Calculations on Pd at the Σ19 (116)[1-10] symmetric tilt grain boundary in bcc Mo (substituting for Mo 1.6 Å from the boundary plane, one solute atom per 0.61 nm²) with r²SCAN (remark: this method missed its lab check) yield a segregation energy relative to a substitutional site in bulk Mo (negative = favorable segregation) of -1.05 eV.